With LAK on r2SCAN geometries, we obtain for an O atom (bonded to 1 Ga and 3 Zn; 2.89 Å from the defect) at interstitial H (charge +1; as a hydroxyl; nearest metals Ga at 2.4 Å, Zn at 2.4 Å, Zn at 2.5 Å, Ga at 2.6 Å and Zn at 2.7 Å) in amorphous Ga-Zn-O with Ga:Zn = 1:5 (remark: such values missed their lab check; a learned potential made the glass; the sign means little, as η is near 1) a C_Q(¹⁷O) of -2.86 MHz.
Calculations on the band of the Si-O stretch of OH bonded to Hf and Si (one mode per cell) at the reacting site before the step O-HfBr3* + NH3 → O-HfBr2(NH2)* + HBr (earlier: HfBr4 binds at O-H and loses Br as HBr) on α-cristobalite SiO2(101) slab bearing 4.9 single silanols (≡Si-OH) per square nanometer of surface (lateral cell size 1.6 nm²) with r2SCAN+rVV10 (remark: such values missed their lab check in r2SCAN+rVV10; less sure, as it couples to atoms that were held) yield a harmonic frequency of 826 cm^-1 and a harmonic frequency ω of the deuterated analog (D for H) of 808 cm^-1.